Calculated properties

TiSnS2 (space group No. 194); r2SCAN meta-GGA; electronic density of states at the Fermi level N(EF) 0.31 per eV per atom
FeCo2Zn (space group No. 123); r2SCAN meta-GGA; mean atomic volume 11.6 A^3/atom
Y2Cu3Ga5 (space group No. 72); r2SCAN meta-GGA; electronic density of states at the Fermi level N(EF) 0.35 per eV per atom
Sr4Rh2TiO9 (space group No. 150); r2SCAN meta-GGA; average electron effective mass 4.80 m₀
ScPd7Sb2 (space group No. 139); r2SCAN meta-GGA; color coordinate L* 82; CIELAB red-green coordinate a* -2; CIE b* 3; CIE 1976 a,b chroma 3
Sc6FeRu5 (space group No. 71); r2SCAN meta-GGA; distance between the nearest scandium and ruthenium atoms 2.73 Å; distance between the nearest scandium and iron atoms 2.80 Å
ZnMnF6 (space group P-31c); HSE06 hybrid DFT; calculated bandgap energy 4.80 eV
Hf3Au2Al (space group Fd-3m); r2SCAN meta-GGA; hafnium 5d density of states at the Fermi energy per eV per hafnium atom 0.93; gold 5d density of states at the Fermi energy per eV per gold atom 0.15; aluminum 3p density of states at the Fermi energy per eV per aluminum atom 0.18